Calculated properties

compound; method; magnitude of ε_barrier [%]
Ga3InSb4 strained by +0% and capped with Al3InAsSb3, cation layer first; DFT (PBEsol); 1.35
Ga3InAs4 strained by +0.8% and capped with GaIn3P4, cation layer first; DFT (PBEsol); 0.778
GaInAs2 strained by −1.2% and capped with GaIn3As4, cation layer first; DFT (PBEsol); 2.96
Ga2PAs strained by +0% and capped with Al2PAs, cation layer first; DFT (PBEsol); 0.422
Ga3InAs2Sb2 strained by +0.8% and capped with GaIn3As4, cation layer first; DFT (PBEsol); 0.969
In2AsSb strained by +0% and capped with MgCdTe2, cation layer first; DFT (PBEsol); 2.50
In2PAs strained by +0% and capped with InAs, cation layer first; DFT (PBEsol); 1.72
anion-first AlGa3P4 on +1.2% strained Si; DFT (PBEsol); 0.977
AlGa3As2Sb2 strained by +0.8% and capped with GaIn3P2As2, cation layer first; DFT (PBEsol); 1.13
Si3Ge on silicon strained by +1%; DFT (PBEsol); 0.108
layer of AlGaAs2 on −1.3%-strained GaAs, starting with the anion plane; DFT (PBEsol); 1.43
GaInAs2 strained by −2% and capped with MgZnCd2Se4, cation layer first; DFT (PBEsol); 2.99
AlGaAsSb on Ge at −1% strain, cation first; DFT (PBEsol); 4.80
Ga2In2PAs3 strained by +0% and capped with Al4PAs3, cation layer first; DFT (PBEsol); 3.48
SiGe/Si with Al–P pairs at +1% strain; DFT (PBEsol); 1.19
GaAs strained by −1.2% and capped with Al3GaAs4, cation layer first; DFT (PBEsol); 1.40
Ga3InAs4 strained by +0.8% and capped with GaInAs2, cation layer first; DFT (PBEsol); 1.03
InAs strained by −0.5% and capped with AlIn3As2Sb2, cation layer first; DFT (PBEsol); 2.41
heterojunction of AlAs on Ga3InAs3Sb (strain −1.5%) with anion-first stacking and zinc–sulfur atom pairs; DFT (PBEsol); 2.03
GaP on Si7Ge at +2.49% strain, cation first, with Al–Si pairs; DFT (PBEsol); 2.98
AlGaIn2As4 on AlGaAsSb at +0.7% strain, cation first; DFT (PBEsol); 1.11